Computed values

Compound	Symmetry	Case	Theory	Result
YScAu₂Cd₂ intermetallic	P4/mmm, no. 123	(110) in-plane biaxial strain of -1.5%	r2SCAN	density of states within about 0.2 eV of the Fermi level 0.424 states/eV per atom; energy relative to the unstrained cell 5.960 meV/atom; mean in-plane stress, positive in tension -2.968 GPa
LaZnAl₂Si (lanthanum zinc aluminum silicide)	I4mm, no. 107	-	HSE06	density of states within about 0.2 eV of the Fermi level 0.398 states/eV per atom
Ir5Ni3	I-4m2	-	HSE06	density of states within about 0.2 eV of the Fermi level 0.984 states/eV per atom
La3Pd2Ge4	C2/m	+0.5% uniaxial strain along [010]	PBEsol	density of states within about 0.2 eV of the Fermi level 0.545 states/eV per atom; energy relative to the unstrained cell 0.145 meV/atom; uniaxial stress, positive in tension 0.520 GPa
ordered CaAuAs₀.₅Sb₀.₅	P3m1, no. 156	-	r2SCAN	density of states within about 0.2 eV of the Fermi level 0.069 states/eV per atom
AgNiSn	F-43m	-	LDA	density of states within about 0.2 eV of the Fermi level 0.505 states/eV per atom; mean Fermi velocity 8.509 10⁵ m/s; shear modulus (Hill average) 30.32 GPa; Young's modulus (Hill average) 84.30 GPa; elastic constant C11 175.9 GPa; elastic constant C12 104.3 GPa
TiNi2Al	Fm-3m	-	HSEsol	density of states within about 0.2 eV of the Fermi level 0.614 states/eV per atom; mean Fermi velocity 3.869 10⁵ m/s
MnNiAl₂ intermetallic	P4/mmm, no. 123	-	GAM	density of states within about 0.2 eV of the Fermi level 0.470 states/eV per atom; mean Fermi velocity 4.642 10⁵ m/s; spin polarisation near the Fermi level -13.96 %; largest spin moment on one atom 3.268 μB